{"compound": "the gas-phase ion-pair formation e⁻ + GeCl3(NHMe) → GeCl3⁻ + NHMe⁺ (rearranged) + e⁻", "method": "r²SCAN-D4//ωB97X-D3(BJ)", "remark": "not checked against measurements", "thermochemical threshold at 0 K [eV]": 5.49}
{"compound": "RhAl(110) slab with one Cu atom substituted at the Al site 2.2 Å below its Al/Rh-terminated surface", "method": "rev-vdW-DF2", "remark": "run without spin, though it may be magnetic", "Cu height above the topmost atoms of the clean surface [Å]": -2.23, "Cu offset from the lattice site [Å]": 0.05, "shortest Cu–Rh distance [Å]": 2.54, "shortest Cu–Al distance [Å]": 2.93, "partial charge on Cu from Bader analysis [e]": 0.12, "maximum relaxation distance of any host atom [Å]": 0.09}
{"compound": "pristine Si(001)(2×1)", "system": "reaction SiH3Cl(g) → SiH2Cl* + H* (dissociative adsorption) at facing atoms of two dimer rows (bare Si and bare Si), 2.36 nm² supercell", "method": "transition-state theory on HSE06-D3(BJ)//r²SCAN+rVV10", "remark": "r2SCAN+rVV10 missed its lab check on barriers", "common logarithm of the reaction rate in s⁻¹ per open site under 1 Torr of reactant gas at 600 °C": 4.4, "common logarithm of the reaction rate in s⁻¹ per open site under 1 Torr of reactant gas at 800 °C": 4.0, "common logarithm of the reaction rate in s⁻¹ per open site under 1 Torr of reactant gas at 1000 °C": 3.7}
{"compound": "solid C4H9F3Si (SMILES C[Si](C)(C)C(F)(F)F)", "system": "molecular solid, space group: P21/m, formula units per primitive cell: 2", "method": "r²SCAN+rVV10//rev-vdW-DF2", "remark": "the same calculation in rev-vdW-DF2 missed its lab check on differences between like compounds; melting and decomposition are ignored", "log10(p_vap/Pa) at -100 °C": -2.2, "log10(p_vap/Pa) at -50 °C": 1.5, "log10(p_vap/Pa) at 0 °C": 3.8, "log10(p_vap/Pa) at 25 °C": 4.6, "sublimation point at 1 Torr [K]": 235}
{"compound": "homogeneous gas-phase reaction of the Ti(N(CH3)2)4 precursor with SiH4 (silylated product Ti(N(CH3)2)3(SiH3), byproduct HN(CH3)2)", "method": "transition-state theory with Eckart tunneling on PBE0-D3(BJ)//ωB97X-D3(BJ)", "remark": "not checked against measurements", "log10 of the high-pressure-limit rate constant (cm³ molecule⁻¹ s⁻¹) at 100 °C": -28.9, "log10 of the high-pressure-limit rate constant (cm³ molecule⁻¹ s⁻¹) at 200 °C": -25.5, "log10 of the high-pressure-limit rate constant (cm³ molecule⁻¹ s⁻¹) at 300 °C": -23.3, "log10 of the high-pressure-limit rate constant (cm³ molecule⁻¹ s⁻¹) at 400 °C": -21.7}
{"compound": "R-type MoSe2/WSe2 heterobilayer (MoSe2 on top) with AbA BcB stacking", "system": "registry given bottom first, anions in caps, strained to a shared lattice constant a", "method": "r²SCAN+rVV10", "remark": "not checked against measurements", "absolute Γ-point VBM position (referenced to the vacuum above) [eV]": -5.338, "contribution of layer 1 from the bottom to the valence band maximum [%]": 56, "contribution of layer 2 from the bottom to the valence band maximum [%]": 44, "K-valley conduction band edge Ec relative to the vacuum level on the upper side [eV]": -4.006, "layer 1 contribution to the CBM (layers counted from the bottom) [%]": 0.00, "layer 2 contribution to the CBM (layers counted from the bottom) [%]": 100}
{"compound": "clean GaAs(111)B-(2×2) surface", "system": "reaction GaCl(g) → GaCl* (adsorption of a growth species), 1.66 nm² surface cell", "method": "RPBE//r²SCAN+rVV10", "remark": "not checked against measurements; a bond of the slab itself opens", "adsorption energy (negative values indicate binding) [eV]": -0.26}
{"compound": "w-aluminum nitride", "system": "Co_Al, 1×10^20 uncharged defects per cm³, each with 4 unpaired electrons, mean over directions", "method": "HSE06 (partly with r²SCAN force constants) + T-matrix and Boltzmann transport", "remark": "the same calculation in r2SCAN missed its lab check; leaves out scattering by the defect's spin or reorientation", "lattice thermal conductivity κL at 300 K in the mass-only approximation for defect scattering [W/(m·K)]": 217, "lattice thermal conductivity at 300 K with defect scattering from force-constant changes only [W/(m·K)]": 251}
{"compound": "hydroxylated wurtzite ZnO(0001), with 5.6 bridging OH per nm²", "system": "reaction O-H* + SnMe4 → O-SnMe3* + CH4 (first ligand exchange), 1.08 nm² cell", "method": "r²SCAN+rVV10", "remark": "the polar slab has an unscreened field", "Sn-O bond length of the newly formed bond in the product [Å]": 1.98}
{"compound": "Si (Fd-3m) doped with 1.85 at.% substitutional Te (9.2×10²⁰ cm⁻³)", "system": "without spin-orbit coupling, periodic arrangement of neutral dopant atoms, undoped bulk r2SCAN cell dimensions", "method": "LAK on r²SCAN geometries", "remark": "not checked against measurements", "height of the Fermi level above the conduction band bottom [eV]": 0.341}
{"compound": "HfZrO4", "space_group": "P21", "system": "interstitial As, an ordered alloy", "method": "HSE06", "remark": "a lower state may be missing; an unsure finite-size correction; the host's gap may be too narrow; this method missed its lab check", "(5+/3+) charge transition level above the VBM [eV]": 2.17, "(5+/3+) charge transition level below the CBM [eV]": 3.58}
{"compound": "amorphous Al2O3 surface with an OH density of 7.2 nm⁻²", "system": "reaction C2H5S2* + H* → ethanedithiol at a full inhibitor layer of 1,2-ethanedithiol (bound by ethanedithiol + OH* → C2H5S2* + H2O; 2.7 per nm²), 1.11 nm² supercell", "method": "rev-vdW-DF2//r²SCAN+rVV10", "remark": "r2SCAN+rVV10 missed its lab check on layers' densities and losses; one patch of a glass that a learned potential made; the reference surface relaxed to a lower form; the slab has a lower form", "activation energy [eV]": 0.27, "energy change of reaction, with the products still adsorbed [eV]": -0.03, "energy change of reaction, with the gaseous product released from the surface [eV]": 1.01, "E_des of the gaseous product [eV]": 1.04}
{"compound": "α-quartz silica", "system": "(C_O + Ga_Si) complex, -1 charge state, S = 1, near-C1 symmetry", "method": "HSE06", "remark": "such values missed their lab check; not corrected for spin contamination", "axial ZFS DSS from the spin-spin interaction alone [MHz]": 23041, "magnitude of the transverse zero-field splitting from dipolar spin-spin coupling alone [MHz]": 309}
{"compound": "equilibrium in water between reactants [TaO(OH)4(H2O)]⁻ + H3PO4 and products [Ta(HPO4)(OH)4(H2O)]⁻ + H2O", "system": "ligand, in any protonation state: phosphate", "method": "ωB97M-V/SMD//B3LYP-D4 with 12 explicit outer waters", "remark": "not checked against measurements, and ωB97M-V/SMD's mean absolute error on binding constants is 1.8 log units", "decadic logarithm of Keq at 25 °C": 6.2, "standard Gibbs free energy of reaction at 25 °C [kJ/mol]": -35.3}
{"compound": "bare Mo(110)", "system": "reaction [C2H5O]* + MoO2Cl2 → Cl* + [C2H5O]MoO2Cl* at a full inhibitor layer of ethanol (bound by EtOH → C2H5O* + ½ H2; 5.9 per nm²), 1.54 nm² cell", "method": "r²SCAN+rVV10", "remark": "not checked against measurements; from a constrained structure, not a true saddle; the top may be a constrained point on the way into the layer", "ETS − E(separated reactants) [eV]": -0.74}
{"compound": "the gas-phase ligand exchange In(CH3)3 + BCl3 → In(CH3)2Cl + BCl2CH3", "method": "PBE0-D3(BJ)//ωB97X-D3(BJ)", "remark": "not checked against measurements", "298 K reaction enthalpy [kJ/mol]": -104.6}
{"compound": "amorphous SiN:H containing 20 at.% hydrogen (modeled as Si44N62H26)", "system": "reaction Si-N + H2 → Si-H + H-N of one molecule with one Si-N bond, reaction at the bond whose TS lies lowest of those examined", "method": "rev-vdW-DF2 on r²SCAN+rVV10 geometries", "remark": "barely checked against measurements; the glass is a bond-switching model; probably about 0.2 eV too low, to judge by coupled cluster on molecules; the attacked bond doesn't fully break", "activation energy relative to the molecule's lowest-energy state next to the bond [eV]": 1.19}
{"compound": "the gas-phase reaction Sn(tBu)(NMe2)3 + NH3 → Sn(tBu)(NH2)(NMe2)2 + HNMe2", "method": "PBE0-D3(BJ)", "remark": "not checked against measurements", "ΔH_298K for the reaction [kJ/mol]": -1.2, "ΔS(298 K, 1 bar) for the reaction [J/(mol K)]": 34}
{"compound": "the reaction AlCpI* → Al(Cp)* + I* on Al-terminated Al3Ti(110)", "method": "harmonic transition-state theory on r²SCAN+rVV10//rev-vdW-DF2", "remark": "the same calculation in rev-vdW-DF2 missed its lab check on barriers; only an estimate, as no saddle converged", "log10 kf(200 °C) in s⁻¹": 9.1, "log10 kf(300 °C) in s⁻¹": 9.7, "log10 kf(400 °C) in s⁻¹": 10.0, "log10(k_rev/s⁻¹) at 300 °C, per site at unit coverages": 9.4}
{"compound": "gaseous MoBr(CO)2⁺", "system": "triplet, cation of: bromodicarbonylmolybdenum", "method": "r²SCAN-D4//ωB97X-D3(BJ)", "remark": "a ground state's spin is unsure", "quintet-state electronic energy with respect to the triplet state [eV]": 0.39}
{"compound": "interstitial molecular O2 in amorphous indium zinc oxide (In:Zn = 1:1)", "system": "relative to O2 gas with EF at the conduction band minimum, for a void-adjacent site whose q = 0 configuration is triplet O2 with neither O metal-bound", "method": "HISS", "remark": "a learned potential made the glass; not checked against measurements, and a related check on crystals missed; without dispersion; one site in one model", "E^f (q = 0) [eV]": 2.81, "E^f (q = -1) [eV]": 0.02, "E^f (q = -2) [eV]": -0.30}
{"compound": "gas-phase ligand-exchange reaction In(CH3)3 + SiH3N(CH3)2 → In(N(CH3)2)(CH3)2 + SiH3CH3", "method": "transition-state theory with Eckart tunneling on PW6B95-D3(BJ)//ωB97X-D3(BJ)", "remark": "not checked against measurements", "log10 of the high-pressure-limit rate constant (cm³ molecule⁻¹ s⁻¹) at 100 °C": -25.9, "log10 of the high-pressure-limit rate constant (cm³ molecule⁻¹ s⁻¹) at 200 °C": -23.9, "log10 of the high-pressure-limit rate constant (cm³ molecule⁻¹ s⁻¹) at 300 °C": -22.6, "log10 of the high-pressure-limit rate constant (cm³ molecule⁻¹ s⁻¹) at 400 °C": -21.6}
{"compound": "gas-phase dissociative ionization e⁻ + GaF3(NHMe2) → GaF3 + HNMe2⁺ + 2 e⁻", "method": "ωB97M-V//ωB97X-D3(BJ)", "remark": "not checked against measurements", "thermochemical threshold at 0 K [eV]": 10.02}
{"compound": "Au_6 cluster on graphene", "system": "unreacted with the surface", "method": "r²SCAN+rVV10", "remark": "this method missed its lab check", "energy of the heaped or upright form less the flat-lying form [eV]": 0.22}
{"compound": "Mo in place of one Ni atom 0.2 Å below the Al/Ni-terminated NiAl(110) surface", "method": "rev-vdW-DF2", "Mo height above the topmost atoms of the clean surface [Å]": 0.04, "Mo offset from the lattice site [Å]": 0.24, "shortest Mo–Al distance [Å]": 2.58, "shortest Mo–Ni distance [Å]": 2.91, "partial charge on Mo from Bader analysis [e]": -1.49, "maximum relaxation distance of any host atom [Å]": 0.11}
{"compound": "amorphous Si3N4 with 4.3 NH2 and 4.3 NH per nm²", "system": "MoCl5 adsorbed on a full inhibitor layer of HCOOH (bound by HCOOH + NH2* → CHO2* + NH3; 4.3 per nm²), 1.16 nm² cell, gas at 10 Pa", "method": "transition-state theory on optB88-vdW//r²SCAN+rVV10", "remark": "not checked against measurements; one patch of a glass that a learned potential made; the slab has a lower form; with estimated vibrations", "log10 of the equilibrium fractional coverage by the intact molecule at 400 °C, ignoring reactions": -5.0}
{"compound": "O-doped wurtzite GaN with O on 6.25% of anion sites and charge-compensating vacancies on 2.08% of cation sites", "system": "unstrained Ga47N45O3 supercell", "method": "r²SCAN+rVV10", "crystallographic density [g/cc]": 6.058, "effective polar phonon frequency perpendicular to the c axis [cm^-1]": 553, "effective polar-mode frequency along the c-axis [cm^-1]": 519}
{"compound": "lone tantalum adatom on suspended monolayer 1H-MoSe2 with one oxygen dopant replacing an Se atom of the upper face", "system": "adsorbed from above", "method": "r²SCAN+rVV10", "remark": "the atom pulls one of the sheet's from its place", "net atomic charge of Ta from Bader analysis [e]": 1.35, "Hirshfeld magnetic moment of Ta [Bohr magnetons]": 1.02, "net spin magnetization [Bohr magnetons]": 1, "minimum Ta–O distance [Å]": 1.85, "minimum Ta–Mo distance [Å]": 2.50, "minimum Ta–Se distance [Å]": 2.55}
{"compound": "perovskite SrTiO3:Zr (1 Zr_Ti per 4 f.u.)", "system": "epitaxial (110) film, +2% in-plane biaxial strain, P1 symmetry", "method": "r²SCAN+rVV10", "remark": "not checked against measurements; for one orientation of the dopants", "ΔE_strain relative to the unstrained structure [meV per formula unit]": 39.5, "avg. in-plane stress (tensile +, compressive −) [GPa]": 5.2}
{"compound": "dissociation of adsorbed CF2C(O)O into adsorbed CFC(O)O and F on Ru(0001)", "method": "harmonic transition-state theory on r²SCAN+rVV10//rev-vdW-DF2", "remark": "the same calculation in rev-vdW-DF2 missed its lab check on barriers", "log10 kf(200 °C) in s⁻¹": 8.2, "log10 kf(300 °C) in s⁻¹": 9.0, "log10 kf(400 °C) in s⁻¹": 9.6, "log10(k_rev/s⁻¹) at 300 °C, per site at unit coverages": 6.2}
{"compound": "Ga2 Ni6 Y3", "space_group": "Im-3m, no. 229", "system": "r2SCAN-relaxed structure", "method": "r²SCAN + SOC + Boltzmann transport with a constant mean free path", "remark": "not checked against measurements", "transverse orbital magnetoresistance ratio averaged over three axes for field times mean free path of 100 T nm [%]": 4.3, "transverse orbital magnetoresistance ratio averaged over three axes for field times mean free path of 1000 T nm [%]": 95, "orbital Δρ∥/ρ0 averaged over three axes at Bℓ = 100 T·nm [%]": 2.2, "orbital Δρ∥/ρ0 averaged over three axes at Bℓ = 1000 T·nm [%]": 29}
{"compound": "4 ML WS2 with layer sequence (AbA)(BcB)(CaC)(AbA)", "system": "planes listed from the bottom, A/B/C for anions, doped via symmetric top and back gates, Fermi-Dirac smearing of 300 K, atomic coordinates frozen", "method": "rev-vdW-DF2 with spin-orbit coupling", "remark": "not checked against measurements", "fraction of carriers in layer 1 from the bottom at an electron density of 0.3×10¹³ cm⁻²": 0.35, "fraction of carriers in layer 2 from the bottom at an electron density of 0.3×10¹³ cm⁻²": 0.39, "fraction of carriers in layer 3 from the bottom at an electron density of 0.3×10¹³ cm⁻²": 0.21, "fraction of carriers in layer 4 from the bottom at an electron density of 0.3×10¹³ cm⁻²": 0.05, "fraction of carriers in layer 1 from the bottom at an electron density of 1×10¹³ cm⁻²": 0.34, "fraction of carriers in layer 2 from the bottom at an electron density of 1×10¹³ cm⁻²": 0.36}